GGA-PBE gives Pb incorporated on the In sublattice (Pb_In) in AlInO3 in R32, No. 155 (substituted fraction x = 1/8) a substitution energy of 2.7 eV.
r²SCAN gives the (010) facet of BFeNi in Ima2, No. 46 (10.0-Å-thick slab) (remark: doubtful: it includes the strain energy of another functional's geometry) a surface energy of 2.9 J/m².
GGA-PBEsol gives a neutral Sn vacancy in SnGe7 in P3m1 (32-atom cell) a mean outward shift of the defect site's first shell of neighbours of -0.545 Å and a largest shift of a host atom of 0.638 Å.
PBE+D3 gives B incorporated on the Si sublattice (B_Si) (site 2 of 2) in α-N4Si3 (substituted fraction x = 1/12) (remark: doubtful: it includes the strain energy of another functional's geometry) a substitution energy of 2.6 eV.
GGA-PBEsol gives the (100) facet of FeMoP in Pnma, No. 62 (5.9-Å-thick slab) (remark: doubtful) a density of states within about 0.2 eV of the Fermi level of 1.465 states/eV per atom.
GGA-PBEsol predicts that the (11-20) facet of wurtzite InN (5.4-Å-thick slab) (remark: doubtful: it includes the strain energy of another functional's geometry) has a surface energy of 1.5 J/m².
PET-OMAD-S (machine-learned potential) gives Sb incorporated on the Sn sublattice (Sb_Sn) in S3SeSnTa in Pm, No. 6 (substituted fraction x = 1/4) (remark: doubtful: it includes the strain energy of another functional's geometry) a substitution energy of 0.4 eV.
GGA-PBE gives LiNbO3 in C2/m, No. 12 a lattice constant a of 5.084 Å, a lattice constant b of 9.750 Å, a lattice constant c of 5.143 Å, a density of 3.910 g/cm³, a mean distance to the nearest neighbour of 1.973 Å and a β of the conventional cell of 99.84 °. Measurements on LiNbO3 (R3c) find a density of 4.64 g/cm³ (298 K).
GGA-PBE gives Mg6SSeTe4 in C2/m, No. 12 (remark: doubtful: it includes the strain energy of another functional's geometry) an energy of formation of -0.9 eV per atom.
PET-OMAD-S+D3(BJ) (machine-learned potential) predicts that a two-dimensional structure of 3R-MoS2 in R3m, No. 160 (4 layers thick) has a cleavage energy of 0.9 J/m².
r2SCAN+rVV10 gives SiGe in P-6m2 a volume of 21 Å³ per atom.
GGA-PBE gives Cd substituting for Ga (site 3 of 4) in Ga2AlAs3 in P3m1 (1 in 12) a lattice constant a of 4.063 Å, a lattice constant c of 20.20 Å, a mean distance from the doped site to its 4 nearest neighbours of 2.616 Å and a change in volume per atom of 0.954 %.